First-principles data

Calculations on an As$_{Si}$ center in β-Si$_{3}$N$_{4}$ (space group #176) (net spin moment: 1 μB for charge 0, 0 μB for charge -1, metastable defect configuration for charge -1) with r2SCAN + one-dimensional multiphonon theory with HSE06 coupling (remark: one charge is never the lowest (negative U); one vibration describes it poorly; other routes probably dominate; depends on where the coupling is taken; such values missed their lab check badly, and real capture can be far faster) yield a direct multiphonon hole capture cross-section at room temperature, charge state -1 of 1.7e-18 cm².